DFT results

Formula, System, Theory, Remark, n-type Schottky barrier with polarisation pointing away from the interface [eV], Conduction-band offset from the electrode Fermi level (P toward the interface) [eV], Schottky barrier for holes Φ_Bp (P away from the contact) [eV], Depth of the valence-band maximum below the electrode Fermi level (P toward the interface) [eV]
RhAl(110)/Pca2_1-HfO2(001)/RhAl(110) heterostructure under short-circuit boundary conditions, "8 cation layers, mismatch taken up by straining the CsCl-type RhAl, abrupt interfaces, no domain walls, P = 0 taken at cubic fluorite", r2SCAN+rVV10, the same calculation in HSE06 missed its lab check, 2.05, 2.43, 2.95, 2.57
a shorted capacitor of polar (Pca21) Hf0.5Zr0.5O2 (001) between W(110) electrodes, "8 cation planes thick, ordered alloy, bcc W strained to fit the film, abrupt single-domain model, polarization counted from cubic fluorite, with 1/2 N added for each outermost cation at its top interface, polarized toward the top interface", r2SCAN+rVV10, the same calculation in HSE06 missed its lab check, 1.62, 1.85, 3.00, 2.76